TaNbP2 (Imm2) | r²SCAN | energy relative to the Pmm2 order with 25% unlike pairs: -0.967 meV/atom